DFT results

hexagonal Ga6Zn6Mg (P6/mmm) | r2SCAN meta-GGA | field gradient Vzz (Mg) 1.34 ×10²¹ V/m² | field gradient's asymmetry (Mg) 0.00 | quadrupole coupling size (Mg) 6.43 MHz | highest NQR line (Mg) 1.93 MHz | field gradient Vzz (Zn) 2.09 ×10²¹ V/m² | field gradient's asymmetry (Zn) 0.77
Ni2S (Cmc21) | r2SCAN meta-GGA | interband ε2 (0.5 eV) 50 | interband ε2 (0.75 eV) 32 | interband ε2 (1 eV) 27 | interband ε2 (1.25 eV) 21 | interband ε2 (1.5 eV) 16 | interband ε2 (2 eV) 17
monoclinic Al2Ba3N4 (C2/c) | HSE06 hybrid DFT | calculated band gap 2.27 eV
triclinic TiTlNa2Cl6 (P1) | r2SCAN+U+rVV10 shifted to the HSE06 gap | refractive index at 589 nm (at 65° from a) 1.84 | refractive index at 589 nm (at 19° from c) 1.85 | refractive index at 589 nm (at 22° from b) 1.86
monoclinic Ga8Au3Y3 (C2/m) | r2SCAN meta-GGA | electrons per atom (filled shells, Y 4d) 2.1 | band centre from the Fermi level (filled shells, Y 4d) -2.72 eV | electrons per atom (filled shells, Au 5d) 9.5 | band centre from the Fermi level (filled shells, Au 5d) -5.49 eV | electrons per atom (filled shells, Ga 4s) 1.1 | band centre from the Fermi level (filled shells, Ga 4s) -6.79 eV
monoclinic In2BaF8 (C2/m) | r2SCAN meta-GGA | hole mass (at 8° from [10−1]) 4.2 m_e | hole mass (along b) 16 m_e | hole mass (at 19° from [101]) 26 m_e
cubic Ra2PtCmO6 (Fm-3m) | r2SCAN meta-GGA | mean Bader basin volume (Ra) 25.3 Å³ | mean Bader basin volume (Pt) 11.9 Å³ | mean Bader basin volume (Cm) 15.5 Å³ | mean Bader basin volume (O) 12.9 Å³
C13H15AlN2 (P-1) | r2SCAN+rVV10 | mean electron mass 5.50 m_e
trigonal Mn2CaK3Cl9 (P-3m1) | r2SCAN+U+rVV10 | electrons per atom (filled shells, K 3p) 6.0 | band centre from the valence band top (filled shells, K 3p) -12.32 eV | electrons per atom (filled shells, Mn 3d) 5.2 | band centre from the valence band top (filled shells, Mn 3d) -2.40 eV | electrons per atom (filled shells, Cl 3p) 5.7 | band centre from the valence band top (filled shells, Cl 3p) -1.89 eV
rhombohedral Ir3Sr2Ge (R-3m), 193Ir Mössbauer spectroscopy | r2SCAN meta-GGA | isomer shift against Ir metal (Ir) 0.42 mm/s
monoclinic MoAc2YO6 (P2_1/c) | r2SCAN+U | distance to the next valence band of its spin 0.03 eV
hexagonal In2IrMg3La3 (P-62m) | r2SCAN meta-GGA | log moment slope with log volume -9.38 | hydrostatic bulk modulus 50.8 GPa
trigonal Cu2ZrAs2 (P-3m1) | r2SCAN meta-GGA | states at the Fermi level 0.12 per eV per atom
trigonal SnCuKCl6 (P-31c) | r2SCAN+rVV10 | nearest neighbours (Sn–Cl) 2.46 Å | nearest neighbours (Cu–Cl) 2.51 Å | nearest neighbours (K–Cl) 3.07 Å
rhombohedral SnPbK2Cl6 (R3) | r2SCAN meta-GGA | r2SCAN gap without the coupling 3.35 eV
monoclinic Sc2Cs3As3 (P2_1/m) | r2SCAN+rVV10 shifted to the HSE06 gap | calculated onset above band gap 0.83 eV | onset of direct absorption at 10 per μm 2.29 eV | direct absorption at 589 nm 3.4 per μm | efficiency of an ideal solar cell 0.5 μm thick by direct absorption 17.1 %
tetragonal AlGa4Ag3La2 (P-4m2) | r2SCAN meta-GGA | interband ε2 (0.5 eV) 72 | interband ε2 (0.75 eV) 35 | interband ε2 (1 eV) 24 | interband ε2 (1.25 eV) 20 | interband ε2 (1.5 eV) 22 | interband ε2 (2 eV) 16
cubic NiNa6Br6Cl2 (Fm-3m) | r2SCAN+U+rVV10 | mean field temperature 3.3 K | Curie Weiss temperature -10 K | magnon bandwidth 1.7 meV
monoclinic Ga4Ag2Ba3 (C2/m) | r2SCAN meta-GGA | width of hyperbolic range 0.00 eV | mean interband ε2 from 800 to 2500 nm 31
monoclinic Pb3Te2I2 (C2/m) | r2SCAN+rVV10 shifted to the HSE06 gap | refractive index at long wavelengths 3.34 | electronic permittivity 11.1 | refractive index at 589 nm 4.65 | birefringence at long wavelengths 0.490 | birefringence at 589 nm 1.946 | onset of direct absorption at 1 per μm 1.80 eV
tetragonal Co5ZrSc4 (P4/mmm) | r2SCAN meta-GGA | states at the Fermi level per eV per atom of its element (Sc 3d) 0.27 | states at the Fermi level per eV per atom of its element (Zr 4d) 0.41 | states at the Fermi level per eV per atom of its element (Co 3d) 0.16
monoclinic Au4Cu2Y3 (C2/m) | r2SCAN meta-GGA | states at Fermi level with spin-orbit coupling 0.53 per eV per atom
La2Ir4GaP3 (P-4m2) | r2SCAN meta-GGA | absorption of a small sphere in water (400 to 700 nm) 13 μm²/μm³ | absorption of a small sphere in water (700 to 1350 nm) 6.3 μm²/μm³
Cd3ZnF8 (Pm-3m) | HSE06 hybrid DFT | calculated band gap 5.24 eV